formula, space group, system, functional, remark, "height of the crossing point above the initial-state minimum in the configuration coordinate diagram, hole capture at q = 0 [eV]", Marcus barrier height for hole trapping at the defect with charge 0 [eV]
4H-silicon carbide, No. 186, "As_Si–Va_Si, hk configuration on the Si sublattice, M = 2 μB (q = +1) and 3 μB (q = 0), metastable geometry in the +1 charge state", DFT-HSE06, "the same atoms are lower as another defect; may be a broken-symmetry spin state; the spin is unsure; such barriers missed their lab check, and real ones can be far lower", 0.21, 0.22